r2SCAN+SOC run on InGaTe in P3m1, -1% uniaxial strain along [0001] finished: near-Fermi-level density of states (DOS, window half-width ≈ 0.2 eV) = 0.303 states/eV per atom, mean magnitude of the group velocity on the Fermi surface = 7.942 10⁵ m/s, energy difference ΔE with respect to the unstrained lattice = 0.274 meV/atom, stress along the uniaxial loading direction (positive for tension) = -0.288 GPa
SCAN run on Ca₂GeSi in Amm2 finished: near-Fermi-level density of states (DOS, window half-width ≈ 0.2 eV) = 0.379 states/eV per atom, mean magnitude of the group velocity on the Fermi surface = 3.741 10⁵ m/s
HSE12 run on Ga₃ZnTi₃Ge₂ in P6̄2m finished: near-Fermi-level density of states (DOS, window half-width ≈ 0.2 eV) = 0.312 states/eV per atom
DFT-PBEsol run on Pt₂W₃Mo₃ in R32 (remark: doubtful) finished: near-Fermi-level density of states (DOS, window half-width ≈ 0.2 eV) = 0.968 states/eV per atom